Computed values

C6H18Cl2N18O4Zn (P3) / r2SCAN+rVV10 shifted to the HSE06 gap / onset of direct absorption at 1 per μm: 5.88 eV / theoretical onset above band gap: 0.02 eV / onset of direct absorption at 10 per μm: 5.93 eV / direct absorption at 589 nm: 0.00 per μm / efficiency of an ideal solar cell 0.5 μm thick by direct absorption: 0.0 %